* AlOs [Pm-3m], Mn diffusion by exchange with a vacancy, replacing aluminum, with an aluminum-site vacancy as its partner: DFT (r2SCAN) (remark: in the lowest pair an atom of Os has filled the Al vacancy and left its own site empty) Bader charge of Mn (in the lowest state) 0.83 e, magnetic moment of Mn (in the lowest state) 2.68 μB, relaxation volume (in the lowest state) -1.5 Å³, shortest Mn-Os distance (in the lowest state) 2.56 Å, shortest Mn-Al distance (in the lowest state) 2.99 Å
* niobium(III) nitride (NbN) [P-6m2], Mn diffusing interstitially: DFT (r2SCAN) Bader charge of Mn (in the lowest state) 0.02 e, magnetic moment of Mn (in the lowest state) 0 μB, relaxation volume (in the lowest state) 15.3 Å³, shortest Mn-N distance (in the lowest state) 1.75 Å